B1 indium mononitride
functional: r2SCAN+rVV10
energy relative to wurtzite: 138.6 meV per atom

rock-salt cadmium monosulfide [Fm$\bar{3}$m, no. 225]
functional: PBE+D3(BJ)
energy relative to wurtzite: 54.07 meV per atom

rock-salt zinc monoxide
functional: PET-OMAD-S (machine-learned potential)
energy relative to wurtzite: 111.2 meV per atom

NaCl-type gallium mononitride
functional: r2SCAN+D3(BJ)
energy relative to wurtzite: 377.0 meV per atom